rev-vdW-DF2//r²SCAN+rVV10 run on (0001) surface of GaN with an Cl : top-Ga ratio of 3 : 4, reaction Ga* + Cl* + CH3SH(g) → Ga(SCH3)* + HCl(g) at a top Ga atom (originally bonded to 3 N and 2 Cl), 1.05 nm² cell (remark: not checked against measurements; the polar slab has an unscreened field) finished: ligand uptake energy (negative = exothermic) = -0.12 eV
rev-vdW-DF2//r²SCAN+rVV10 run on adsorbate-free α-Fe₂O₃(01-12), reaction Fe* + Hhfac(g) → Fe(hfac)* + H* (on O) at a top Fe atom (originally bonded to 5 O), 1.35 nm² cell (remark: not checked against measurements) finished: ligand uptake energy (negative = exothermic) = -1.69 eV
HSE06-D3(BJ)//r²SCAN+rVV10 run on GaF₃(01-12) with an extra GaF₃ formula unit, reaction Ga* + F* + Zn(C2H5)2(g) → Ga(C2H5)* + ZnF(C2H5)(g) at the added Ga atom (originally bonded to 6 F), 2.01 nm² cell (remark: not checked against measurements) finished: ligand uptake energy (negative = exothermic) = -0.79 eV
RPBE//r²SCAN+rVV10 run on fluorinated bixbyite In₂O₃(111) with 3.4 F/nm², reaction InI2* + F* + SiI4(g) → InI3* + SiFI3(g) at a top In atom (originally bonded to 3 O and 3 F), 1.78 nm² cell (remark: not checked against measurements; a state may be metastable) finished: ligand uptake energy (negative = exothermic) = -0.51 eV
RPBE//r²SCAN+rVV10 run on fluorinated monoclinic ZrO2(-111), with 18.0 F per nm², reaction Zr(NMe2)* + F* + Ga(NMe2)3(g) → Zr(NMe2)2* + GaF(NMe2)2(g) at a top Zr atom (originally bonded to 6 F; already out on the surface, 6.4 Å from its lattice site), in a rebuilt form of the surface, 1.33 nm² cell (remark: not checked against measurements; includes a rearrangement of the surface; the surface has many rebuilt forms, and lower ones may exist; the surface is metastable, as it has a lower form) finished: ligand uptake energy (negative = exothermic) = 0.46 eV
r²SCAN+rVV10 run on (111)-oriented bixbyite Y₂O₃ with a clean surface, reaction Y(CH3COO)2* + CH3COOH(g) → Y(CH3COO)3* + H* (on O) at a top Y atom (originally bonded to 5 O), 1.94 nm² cell (remark: not checked against measurements; a state may be metastable) finished: ligand uptake energy (negative = exothermic) = -2.75 eV
r²SCAN+rVV10 run on CaF₂ (111), reaction CaH* + F* + H2(g) → CaH2* + HF(g) at a top Ca atom (originally bonded to 7 F), 1.52 nm² cell (remark: not checked against measurements) finished: ligand uptake energy (negative = exothermic) = 2.55 eV
HSE06-D3(BJ)//r²SCAN+rVV10 run on amorphous HfF₄, reaction Hf(NMe2)2* + F* + Ga(NMe2)3(g) → Hf(NMe2)3* + GaF(NMe2)2(g) at a top Hf atom (originally bonded to 6 F), 1.39 nm² cell (remark: not checked against measurements; a state may be metastable; one site of one small amorphous model) finished: ligand uptake energy (negative = exothermic) = 0.45 eV
HSE06-D3(BJ)//r²SCAN+rVV10 run on β-ZrF4(100) with one added ZrF4 unit, reaction ZrBr* + F* + SiBr4(g) → ZrBr2* + SiFBr3(g) at the added Zr atom (originally bonded to 6 F), 1.54 nm² cell (remark: not checked against measurements) finished: ligand uptake energy (negative = exothermic) = -0.16 eV
HSE06-D3(BJ)//r²SCAN+rVV10 run on bare CaO(100) surface, reaction Ca(tfac)* + Htfac(g) → Ca(tfac)2* + H* (on O) (tfac = trifluoroacetylacetonate) at a top Ca atom (originally bonded to 5 O), 1.37 nm² cell (remark: not checked against measurements) finished: ligand uptake energy (negative = exothermic) = -2.60 eV
rev-vdW-DF2//r²SCAN+rVV10 run on fluorinated α-Al₂O₃(0001), θ(F) = 10.2 nm⁻², reaction Al(dmae)2* + F* + Hdmae(g) → Al(dmae)3* + HF(g) (dmae = 2-dimethylaminoethoxide) at a top Al atom (originally bonded to 3 F and 3 O), in a rebuilt form of the surface, 1.37 nm² cell (remark: not checked against measurements; the surface has many rebuilt forms, and lower ones may exist) finished: ligand uptake energy (negative = exothermic) = -0.04 eV
r²SCAN+rVV10 run on amorphous ZrF₄, reaction Zr* + F* + C2H6(g) → Zr(C2H5)* + HF(g) at a top Zr atom (originally bonded to 6 F), 1.39 nm² cell (remark: not checked against measurements; one site of one small amorphous model) finished: ligand uptake energy (negative = exothermic) = 2.32 eV
rev-vdW-DF2//r²SCAN+rVV10 run on LaCl₃ (10-10), reaction La(C2H5)* + Cl* + C2H6(g) → La(C2H5)2* + HCl(g) at a top La atom (originally bonded to 8 Cl), 1.96 nm² cell (remark: not checked against measurements) finished: ligand uptake energy (negative = exothermic) = 2.85 eV
rev-vdW-DF2//r²SCAN+rVV10 run on CdF₂ (111), reaction Cd* + F* + SiBr4(g) → CdBr* + SiFBr3(g) at a top Cd atom (originally bonded to 7 F), 1.50 nm² cell (remark: not checked against measurements) finished: ligand uptake energy (negative = exothermic) = -1.46 eV
ωB97M-V//r²SCAN+rVV10 run on amorphous HfOF₂, reaction HfH* + F* + H2(g) → HfH2* + HF(g) at a top Hf atom (originally bonded to 6 F), 1.39 nm² cell (remark: not checked against measurements; one site of one small amorphous model) finished: ligand uptake energy (negative = exothermic) = 2.04 eV
rev-vdW-DF2//r²SCAN+rVV10 run on MnCl₂ (10-14), reaction Mn* + Cl* + HNMe2(g) → Mn(NMe2)* + HCl(g) at a top Mn atom (originally bonded to 5 Cl), 1.58 nm² cell (remark: not checked against measurements) finished: ligand uptake energy (negative = exothermic) = 0.88 eV
rev-vdW-DF2//r²SCAN+rVV10 run on FeCl₂ (10-14), reaction Fe(CH3CN)* + CH3CN(g) → Fe(CH3CN)2* at a top Fe atom (originally bonded to 5 Cl), 1.50 nm² cell (remark: not checked against measurements; its electronic state is in doubt) finished: ligand uptake energy (negative = exothermic) = -0.64 eV
ωB97M-V//r²SCAN+rVV10 run on LaF₃ (0001), reaction La(CF3COO)* + F* + CF3COOH(g) → La(CF3COO)2* + HF(g) at a top La atom (originally bonded to 9 F), 1.33 nm² cell (remark: not checked against measurements) finished: ligand uptake energy (negative = exothermic) = -0.45 eV
rev-vdW-DF2//r²SCAN+rVV10 run on (111) surface of β-PbF₂, reaction PbH* + F* + H2(g) → PbH2* + HF(g) at a top Pb atom (originally bonded to 7 F), 1.35 nm² cell (remark: not checked against measurements; a state may be metastable; may include a rearrangement of the surface) finished: ligand uptake energy (negative = exothermic) = 1.42 eV
RPBE//r²SCAN+rVV10 run on ScF3(100) at its sixfold site, reaction ScBr2* + F* + SiBr4(g) → ScBr3* + SiFBr3(g) at a top Sc atom (originally bonded to 6 F), 1.62 nm² cell (remark: not checked against measurements; a state may be metastable) finished: ligand uptake energy (negative = exothermic) = 0.83 eV
ωB97M-V//r²SCAN+rVV10 run on α-AlF₃(11-20), reaction Al(HCOO)2* + F* + HCOOH(g) → Al(HCOO)3* + HF(g) at a top Al atom (originally bonded to 5 F), 1.39 nm² cell (remark: not checked against measurements; a state may be metastable) finished: ligand uptake energy (negative = exothermic) = -0.18 eV
HSE06-D3(BJ)//r²SCAN+rVV10 run on SnF₄ (001), reaction SnI2* + F* + SiI4(g) → SnI3* + SiFI3(g) at a top Sn atom (originally bonded to 6 F), 1.65 nm² cell (remark: not checked against measurements; a state may be metastable) finished: ligand uptake energy (negative = exothermic) = -0.47 eV
rev-vdW-DF2//r²SCAN+rVV10 run on chlorinated monoclinic HfO2(-111), with 9.2 Cl per nm², reaction Hf(CF3COO)2* + Cl* + CF3COOH(g) → Hf(CF3COO)3* + HCl(g) at a top Hf atom (originally bonded to 4 O and 3 Cl), 1.31 nm² cell (remark: not checked against measurements; includes the strain of a crowded layer; may include a rearrangement of the surface) finished: ligand uptake energy (negative = exothermic) = -0.19 eV
RPBE//r²SCAN+rVV10 run on (0001) surface of AlN with an F : top-Al ratio of 3 : 4, reaction Al(OCH3)* + F* + Si(CH3)3(OCH3)(g) → Al(OCH3)2* + SiF(CH3)3(g) at a top Al atom (originally bonded to 3 N and 3 F), 1.33 nm² cell (remark: not checked against measurements; a state may be metastable; the polar slab has an unscreened field) finished: ligand uptake energy (negative = exothermic) = -0.27 eV